Calculated properties

With r²SCAN, we obtain for one impact of a neutral 25 eV Ar atom on F/Si(100) at a coverage of 13.5 atoms/nm² (starting from the clean p(2×2) buckled-dimer surface) (incident along the normal, aimed at a point 0.1 Å from the highest Si atom, on a line that passes 1.30 Å from F 0.8 Å above the top and 1.50 Å from F 0.6 Å above the top, slab at 0 K, at the moment of the greatest force on the projectile) (remark: not checked against measurements; one trajectory, not a mean) an E_pot − E_pot(slab at rest, projectile at ∞) of 12.99 eV.

Calculations on a pair made of a hydrogen interstitial and a hydrogen interstitial in HfO2 in Pca21 (charge 0, C1 symmetry, local vibrational mode: the highest of 4, mainly a stretch of H-H) with r²SCAN (remark: the neighbours' giving way would lower it by roughly 1%) yield a 1D anharmonic fundamental frequency along this mode of 3961 1/cm, a first overtone ν02 (anharmonic) of 7683 1/cm, an anharmonic fundamental ν01 of the doubly deuterated isotopologue (both H → D) of 2853 1/cm, an anharmonic isotopic frequency ratio ν_H/νD of 1.389 and a relative anharmonic shift from the harmonic wavenumber of -5.7 %.

Calculations on the band of the antisymmetric C-H stretch of CH3 bonded to N (the 3rd highest in wavenumber of 3 such; 2 modes per cell) at the reacting site after the step O-H* + Mo(NtBu)2(NMe2)2 → O-Mo(NtBu)2(NMe2)* + HNMe2 on SiO2(101) (α-cristobalite, 4.9 single silanols/nm²) (1.6 nm² surface cell) with rev-vdW-DF2 (remark: such values missed their lab check in r2SCAN+rVV10; the product may have lower forms) yield an intensity-weighted ⟨ν̃_harm⟩ of 2938 1/cm.

With r²SCAN, we obtain for an In atom (bonded to 6 O; 3.19 Å from the defect) at interstitial H (charge +1; as a hydroxyl; nearest metals In at 2.6 Å, In at 2.7 Å, In at 2.8 Å, Ga at 2.8 Å and Zn at 2.9 Å) in amorphous InGaZnO4 (cooled at 270 K/ps) (remark: such values missed their lab check, which had only other elements; a learned potential made the glass; includes a lasting rearrangement of the glass) a quadrupole coupling constant C_Q of ¹¹⁵In of 169 MHz and an electric field gradient asymmetry parameter of 0.74.

Calculations on the reaction (MeCp)* → cyclo[C(CH2)CHCHCHCH]* + H* on Ru(0001) with optB88-vdW//rev-vdW-DF2 (remark: not checked against measurements) yield a ΔE_rxn (species adsorbed separately) of -0.52 eV.

With ωB97M-V without VV10//ωB97X-D3(BJ), we obtain for gaseous GeHMe2 (name: hydridodimethylgermanium) (remark: not checked against measurements) an isotropic static electronic polarizability of 9.31 Å³.

With RPBE + dilute-defect thermodynamics with r2SCAN vibrations, we obtain for interstitial Ti in Al2Ti in Cmmm (in an open site, not as a dumbbell, lowest such form found, with the a axis shorter than b) (remark: not checked against measurements) a log10 of the equilibrium defect concentration per lattice site at 400 °C in the stoichiometric crystal of -27.2, a base-10 logarithm of the equilibrium number of defects per lattice site at 400 °C in off-stoichiometric material with 0.2 at.% excess aluminum of -30.6 and a base-10 logarithm of the equilibrium number of defects per lattice site at 400 °C in off-stoichiometric material with 0.2 at.% excess titanium of -23.8.

Calculations on Al at the Cu(111)/bilayer graphene coincidence interface (one solute atom per 0.66 nm², matched at 12:13 surface cells, rotated by 16.1°, graphene strained by -1.5% and -1.5%) with rev-vdW-DF2 (remark: the same calculation in r2SCAN missed its lab check; an idealized interface, with no sites tried inside the graphene) yield a Rice-Wang cohesion enhancement per segregant atom on the graphene fracture face (negative values indicate embrittlement) of 3.09 eV.

Calculations on MoOCl4 adsorbed on a full inhibitor layer of pyridine (bound by pyridine → C5H4N* + ½ H2; 4.7 per nm²), less one molecule per cell, on bare W(110) (1.48 nm² cell, gas at 10 Pa) with transition-state theory on r2SCAN+rVV10 (remark: not checked against measurements; the inhibitors move aside, over an unknown barrier; with estimated vibrations) yield a lg θeq for molecular adsorption at 400 °C, with no reactions considered of 0.0.

With PBEsol, we obtain for substitutional Al (Cu site) at the 1/2⟨110⟩ dislocation of 60° character in Cu in Fm-3m (dislocation with b = 1/2⟨110⟩ lying along ⟨110⟩ in the (111) slip plane, defect–image distance 7.6 Å along the line) a nearest-neighbor distance of Al in the bulk of 2.53 Å and a Löwdin partial charge of Al in bulk material of -1.29 e.